First-principles data

1. Fr2PdCl5 [P4/mmm, no. 123]: r2SCAN+rVV10 NN Pd–Cl separation 2.34 Å, NN Fr–Cl separation 3.62 Å
2. C19H15BrN2O [P-1]: r2SCAN+rVV10 NN C–Br separation 1.90 Å
3. Pd2AuAl3 [P4/mmm, no. 123]: r2SCAN NN Pd–Al separation 2.63 Å, NN Au–Al separation 2.75 Å
4. BaCuF6 [P-1]: r2SCAN NN Cu–F separation 1.78 Å, NN Ba–F separation 2.73 Å
5. NbCo7 [Fm-3m, no. 225]: r2SCAN nearest-neighbour Co–Co distance 2.54 Å, NN Nb–Co separation 2.54 Å
6. NaAgGa2Cl8 [P-3, no. 147]: r2SCAN+rVV10 NN Ga–Cl separation 2.18 Å, NN Ag–Cl separation 2.71 Å, NN Na–Cl separation 3.55 Å
7. Ti4CrIn3 [P4/mmm, no. 123]: r2SCAN NN Ti–Cr separation 2.59 Å, NN Ti–In separation 2.95 Å
8. Rb3Ce3TiTe8 [R-3m]: r2SCAN+rVV10 NN Ti–Te separation 2.86 Å, NN Ce–Te separation 3.17 Å, NN Rb–Te separation 3.60 Å
9. Na2PtCl6 [P2_1/c, no. 14]: r2SCAN NN Pt–Cl separation 2.33 Å, NN Na–Cl separation 2.82 Å
10. Fr2HfS3 [Cmcm, no. 63]: r2SCAN+rVV10 NN Hf–S separation 2.35 Å, NN Fr–S separation 3.56 Å
11. C24H24MnN6O4 [P-1, no. 2]: r2SCAN+rVV10 NN H–C separation 1.08 Å, NN C–O separation 1.26 Å, NN N–C separation 1.32 Å, nearest-neighbour C–C distance 1.38 Å, NN Mn–O separation 2.15 Å
12. Ca3ZnIn3 [C2/m, no. 12]: r2SCAN NN Zn–In separation 2.69 Å, nearest-neighbour In–In distance 2.92 Å, NN Ca–In separation 3.25 Å